{"formula": "AuIr(SO4)2", "sg": "C2/m, No. 12", "xc": "r²SCAN", "mean Bader charge (Au) [e]": 0.68, "mean Bader charge (Ir) [e]": 1.68, "mean Bader charge (S) [e]": 4.07, "mean Bader charge (O) [e]": -1.31}
{"formula": "Li2SnBr4", "sg": "C2/m", "xc": "r2SCAN+rVV10", "mean Bader charge (Li) [e]": 0.91, "mean Bader charge (Sn) [e]": 1.21, "mean Bader charge (Br) [e]": -0.75}